{"compound": "InGaP2", "space_group": "R3m, No. 160", "system": "neutral P antisite on the In site (site 1 of 4), 48-atom cell, from the pure elements", "method": "r²SCAN+rVV10", "remark": "doubtful: it includes the strain energy of another functional's geometry", "energy of formation [eV]": 2.46}
{"compound": "TaNb4Ge3", "space_group": "C2/c", "system": "neutral Nb-on-Ta antisite, 32-atom cell", "method": "MS1", "DOS within ~0.4 eV of EF [states/eV per atom]": 0.533}
{"compound": "MgPb3S2Se2", "space_group": "Pmm2, No. 25", "system": "neutral S monovacancy (next to 6 Pb), 32-atom cell, from the pure elements", "method": "DFT-PBEsol", "energy of formation [eV]": 1.88}
{"compound": "YO2", "space_group": "C2/m, No. 12", "system": "(010) surface plane, 3.7 Å film", "method": "DFT (LDA)", "remark": "doubtful: it includes the strain energy of another functional's geometry", "surface energy σ [J m-2]": 1.41}
{"compound": "MgC2", "space_group": "P42/mnm", "system": "(110) surface, 13.9 Å film", "method": "DFT-HSE06", "EA [eV]": 3.62}
{"compound": "Zr2Pd2Ag2InAl", "space_group": "P-4m2", "system": "neutral Al vacancy, 32-atom cell", "method": "WC", "DOS within ~0.4 eV of EF [states/eV per atom]": 0.482}
{"compound": "Mg7ZnO8", "space_group": "P4/mmm", "system": "Ag substituting for Mg (site 4 of 4), 1 in 28", "method": "DFT-r2SCAN", "calculated largest energy gap near the Fermi level [eV]": 2.703, "calculated HOMO-LUMO energy gap ΔEHL [eV]": 0.430}
{"compound": "Sc6ZnBi2", "space_group": "P-62m", "system": "(10-10) surface, 6.7 Å film", "method": "DFT-PBEsol", "work function Φ [eV]": 3.50}